Computed values

According to r²SCAN+rVV10+SOC, Be2CdPbSe4 (I-4) (remark: doubtful) has an electron band mass of 0.60 mₑ.

According to r²SCAN, tetragonal SnPtO4 (I4_1md) has an electron band mass of 0.46 mₑ.

At the PBEsol level, In2GaAlN4 (I-4) shows an electron band mass of 0.12 mₑ.

According to HSE06, tetragonal Al4GaNAs4 (I-4) (remark: doubtful) has an electron band mass of 0.30 mₑ.

At the r²SCAN level, hexagonal RbYO2 (P6_3/mmc) shows an electron band mass of 0.63 mₑ.

According to mBEEF, SrMgZn2H4F4 (Cmmm) has an electron band mass of 0.43 mₑ.

At the HSE06 level, BaAg2SiS4 (I222) (remark: doubtful) shows an electron band mass of 0.25 mₑ.

According to SCAN, rhombohedral InAl4P4As (R3m) has an electron band mass of 0.34 mₑ.

At the LDA level, monoclinic Bi4SOSe2Cl4 (Cm) shows an electron band mass of 0.79 mₑ.

At the OFR2 level, tetragonal YGa4N5 (I4/m) shows an electron band mass of 0.26 mₑ.

At the PBEsol level, monoclinic Mg2Cd2TeS3 (Pm) (remark: doubtful: it relaxed to a cell whose proportions differ from the given one's by over 8%) shows an electron band mass of 0.17 mₑ.

According to PBEsol, triclinic CdAl2Se3Te (P1) has an electron band mass of 0.18 mₑ.